Computed values

Compound & Symmetry & Case & Theory & Remark & Result \\
\hline
2H-MoS2 & P63/mmc & Ru on Mo's site, with the pure elements as reservoirs & r²SCAN+rVV10 with HSE06 band edges & not checked against measurements & ΔH$_f$ (E$_F$ = E$_{VBM}$ + E$_g$/2) 3.02 eV; lowest-formation-energy charge state at midgap 0.00 e \\
beta-gallia & - & strontium-for-gallium substitution (Sr$_{Ga}$), 4i Wyckoff site, 6 O neighbours, mean distance 2.00 Å, chemical potentials set to the elemental phases & r²SCAN with HSE06 band edges & not converged with the cell's size; not checked against measurements & ΔH$_f$ (E$_F$ = E$_{VBM}$ + E$_g$/2) 1.07 eV; lowest-formation-energy charge state at midgap -1 e \\
hafnon (hafnium orthosilicate) & - & carbon-for-oxygen substitution (C$_{O}$), atoms exchanged with reservoirs of the pure elements & r²SCAN with HSE06 band edges & not checked against measurements & ΔH$_f$ (E$_F$ = E$_{VBM}$ + E$_g$/2) 8.93 eV; lowest-formation-energy charge state at midgap -1 e \\
alpha-aluminium oxide & R$\bar{3}$c & ruthenium-for-aluminum substitution (Ru$_{Al}$), atoms exchanged with reservoirs of the pure elements & rev-vdW-DF2 with HSE06 band edges & not checked against measurements & ΔH$_f$ (E$_F$ = E$_{VBM}$ + E$_g$/2) 7.29 eV; lowest-formation-energy charge state at midgap 0.00 e \\
hexagonal gallium(III) nitride & - & zirconium-for-gallium substitution (Zr$_{Ga}$), atoms exchanged with reservoirs of the pure elements & HSE06 & a hybrid suits this metal reservoir poorly; not checked against measurements & ΔH$_f$ (E$_F$ = E$_{VBM}$ + E$_g$/2) -1.86 eV; lowest-formation-energy charge state at midgap 1 e; formation energy E$_f$ of the defect with charge +1 for a Fermi level at the top of the valence band -3.46 eV \\
h-boron nitride & - & cobalt interstitial defect (Co$_{i}$), atoms exchanged with reservoirs of the pure elements & rev-vdW-DF2 with HSE06 band edges & a lower state may be missing; not checked against measurements & ΔH$_f$ (E$_F$ = E$_{VBM}$ + E$_g$/2) 3.39 eV; lowest-formation-energy charge state at midgap 1 e \\
bixbyite yttrium(III) oxide & - & iridium-for-yttrium substitution (Ir$_{Y}$), 8a site, 6-fold coordinated by O, average neighbour distance 2.28 Å, with elemental reservoirs & rev-vdW-DF2 with HSE06 band edges & not checked against measurements & ΔH$_f$ (E$_F$ = E$_{VBM}$ + E$_g$/2) 8.97 eV; lowest-formation-energy charge state at midgap 0.00 e \\
diamond-cubic Ge & Fd-3m & interstitial Au, with the pure elements as reservoirs & r²SCAN with HSE06 band edges & an unsure finite-size correction; a lower state may be missing; not checked against measurements & ΔH$_f$ (E$_F$ = E$_{VBM}$ + E$_g$/2) 2.77 eV; lowest-formation-energy charge state at midgap 1 e \\
In$_4$AsP$_3$ & P$\bar{4}$3m & titanium interstitial defect (Ti$_{i}$), ordered alloy, elemental reference states for all atomic chemical potentials & r²SCAN+rVV10 with HSE06 band edges & a lower state may be missing; not checked against measurements & ΔH$_f$ (E$_F$ = E$_{VBM}$ + E$_g$/2) 0.79 eV; lowest-formation-energy charge state at midgap 2 e \\
B-niobia & C2/c & silicon interstitial defect (Si$_{i}$), atoms exchanged with reservoirs of the pure elements & HSE06 & a lower state may be missing; not checked against measurements & ΔH$_f$ (E$_F$ = E$_{VBM}$ + E$_g$/2) -6.34 eV; lowest-formation-energy charge state at midgap 4 e; formation energy E$_f$ of the defect with charge +4 for a Fermi level at the top of the valence band -14.69 eV; formation energy E$_f$ of the defect with charge +3 for a Fermi level at the top of the valence band -11.38 eV \\
tetragonal zirconium oxide & - & potassium-for-zirconium substitution (K$_{Zr}$), atoms exchanged with reservoirs of the pure elements & HSE06 & a hybrid suits this metal reservoir poorly; not checked against measurements & ΔH$_f$ (E$_F$ = E$_{VBM}$ + E$_g$/2) 8.27 eV; lowest-formation-energy charge state at midgap -3 e; formation energy E$_f$ of the defect with charge -1 for a Fermi level at the top of the valence band 13.17 eV; formation energy E$_f$ of the defect with charge -3 for a Fermi level at the top of the valence band 16.88 eV \\
zinc blende GeSi & F$\bar{4}$3m & copper-for-silicon substitution (Cu$_{Si}$), atoms exchanged with reservoirs of the pure elements & HSE06 & a lower state may be missing; not checked against measurements & ΔH$_f$ (E$_F$ = E$_{VBM}$ + E$_g$/2) 1.78 eV; lowest-formation-energy charge state at midgap -1 e; formation energy E$_f$ of the defect with charge +1 for a Fermi level at the top of the valence band 1.97 eV; formation energy E$_f$ of the defect with charge 0 for a Fermi level at the top of the valence band 2.00 eV; formation energy E$_f$ of the defect with charge -1 for a Fermi level at the top of the valence band 2.33 eV; formation energy E$_f$ of the defect with charge -2 for a Fermi level at the top of the valence band 3.25 eV \\
beta-silicon carbide & - & platinum-for-silicon substitution (Pt$_{Si}$), atoms exchanged with reservoirs of the pure elements & rev-vdW-DF2 with HSE06 band edges & not checked against measurements & ΔH$_f$ (E$_F$ = E$_{VBM}$ + E$_g$/2) 4.87 eV; lowest-formation-energy charge state at midgap 1 e \\
GaAl7N8 & Cm & O on N's site, an ordered alloy, on the 4b site with 3 Al + 1 Ga neighbours at a mean 1.90 Å, with the pure elements as reservoirs & r²SCAN with HSE06 band edges & a lower state may be missing; not checked against measurements & ΔH$_f$ (E$_F$ = E$_{VBM}$ + E$_g$/2) -2.29 eV; lowest-formation-energy charge state at midgap 1 e \\
c-silicon & - & tellurium at a substitutional site (Te$_{Si}$), atoms exchanged with reservoirs of the pure elements & r²SCAN with HSE06 band edges & not checked against measurements & ΔH$_f$ (E$_F$ = E$_{VBM}$ + E$_g$/2) 1.76 eV; lowest-formation-energy charge state at midgap 2 e \\
As2Se3 & C2/m & Sb on As's site, on the 4i site with 3 Se neighbours at a mean 2.47 Å, with the pure elements as reservoirs & r²SCAN+rVV10 with HSE06 band edges & not checked against measurements & ΔH$_f$ (E$_F$ = E$_{VBM}$ + E$_g$/2) -0.41 eV; lowest-formation-energy charge state at midgap 0.00 e \\
wurtzite cadmium selenide & P6$_3$mc & carbon interstitial defect (C$_{i}$), atoms exchanged with reservoirs of the pure elements & rev-vdW-DF2 with HSE06 band edges & a lower state may be missing; not checked against measurements & ΔH$_f$ (E$_F$ = E$_{VBM}$ + E$_g$/2) 4.92 eV; lowest-formation-energy charge state at midgap 1 e \\
wurtzite cadmium(II) sulfide & - & lithium-for-cadmium substitution (Li$_{Cd}$), atoms exchanged with reservoirs of the pure elements & HSE06 & not checked against measurements & ΔH$_f$ (E$_F$ = E$_{VBM}$ + E$_g$/2) -0.17 eV; lowest-formation-energy charge state at midgap -1 e; formation energy E$_f$ of the defect with charge +1 for a Fermi level at the top of the valence band 0.19 eV; formation energy E$_f$ of the defect with charge -1 for a Fermi level at the top of the valence band 0.95 eV \\
rutile magnesium fluoride & P4$_2$/mnm & aluminum-for-magnesium substitution (Al$_{Mg}$), atoms exchanged with reservoirs of the pure elements & rev-vdW-DF2 with HSE06 band edges & not checked against measurements & ΔH$_f$ (E$_F$ = E$_{VBM}$ + E$_g$/2) -0.34 eV; lowest-formation-energy charge state at midgap 1 e \\
trigonal tellurium & - & sodium interstitial defect (Na$_{i}$), atoms exchanged with reservoirs of the pure elements & r²SCAN+rVV10 with HSE06 band edges & an unsure finite-size correction; a lower state may be missing; not checked against measurements & ΔH$_f$ (E$_F$ = E$_{VBM}$ + E$_g$/2) -0.73 eV; lowest-formation-energy charge state at midgap 1 e \\
CuAu-I GaAlAs$_2$ & - & rhodium-for-gallium substitution (Rh$_{Ga}$), ordered alloy, elemental reference states for all atomic chemical potentials & rev-vdW-DF2 with HSE06 band edges & not checked against measurements & ΔH$_f$ (E$_F$ = E$_{VBM}$ + E$_g$/2) 2.06 eV; lowest-formation-energy charge state at midgap 0.00 e \\
wurtzite AlN & P63mc & interstitial Si, with the pure elements as reservoirs & HSE06 & a lower state may be missing; not checked against measurements & ΔH$_f$ (E$_F$ = E$_{VBM}$ + E$_g$/2) 7.71 eV; lowest-formation-energy charge state at midgap 2 e; formation energy E$_f$ of the defect with charge +2 for a Fermi level at the top of the valence band 2.11 eV; formation energy E$_f$ of the defect with charge 0 for a Fermi level at the top of the valence band 9.60 eV; formation energy E$_f$ of the defect with charge -1 for a Fermi level at the top of the valence band 13.56 eV; formation energy E$_f$ of the defect with charge -2 for a Fermi level at the top of the valence band 18.21 eV \\
PZT 50/50 & R3m & hafnium-for-zirconium substitution (Hf$_{Zr}$), atoms exchanged with reservoirs of the pure elements & r²SCAN with HSE06 band edges & not checked against measurements & ΔH$_f$ (E$_F$ = E$_{VBM}$ + E$_g$/2) -0.22 eV; lowest-formation-energy charge state at midgap 0.00 e \\
HfO2 & P42/nmc & In on Hf's site, with the pure elements as reservoirs & r²SCAN with HSE06 band edges & not checked against measurements & ΔH$_f$ (E$_F$ = E$_{VBM}$ + E$_g$/2) 5.88 eV; lowest-formation-energy charge state at midgap -1 e \\